α-NiS in P63/mmc was studied in MACE-MPA-0 (machine-learned potential), where its min. optical phonon freq. at Γ (imag. as negative) equals 72.31 cm⁻¹.
ordered In$_{0.5}$Ga$_{0.5}$Se$_{0.5}$Te$_{0.5}$ in R3m, No. 160 (+0.5% biaxial strain parallel to (0001)) was studied in PBE+D3(BJ), where its min. optical phonon freq. at Γ (imag. as negative) equals 43.36 cm⁻¹.
Within PBEsol, BeZn$_3$Te$_4$ in P3m1, No. 156 (under +1.8% shear between [1-100] and [0001]) is found to have a min. optical phonon freq. at Γ (imag. as negative) of 33.22 cm⁻¹.
Within MACE-MPA-0 (machine-learned potential), Hg3SSeTe in P3m1 is found to have a min. optical phonon freq. at Γ (imag. as negative) of 21.31 cm⁻¹.
YGa$_3$ in Pm-3m, No. 221 (constrained to the ScGa$_3$ lattice) was studied in PBEsol, where its min. optical phonon freq. at Γ (imag. as negative) equals 121.8 cm⁻¹.
Within PBEsol, Mg2CdZnTe4 in Pm is found to have a min. optical phonon freq. at Γ (imag. as negative) of 33.85 cm⁻¹.
Within PBEsol, ordered Ga$_{0.5}$Al$_{0.5}$P$_{0.5}$Sb$_{0.5}$ in Pmm2, No. 25 is found to have a min. optical phonon freq. at Γ (imag. as negative) of 72.46 cm⁻¹.
Within CHGNet 0.3.0 (machine-learned potential), WRuO$_4$ in Pmmm, No. 47 (remark: doubtful: it relaxed to a cell whose proportions differ from the given one's by over 8%) is found to have a min. optical phonon freq. at Γ (imag. as negative) of 41.72 cm⁻¹.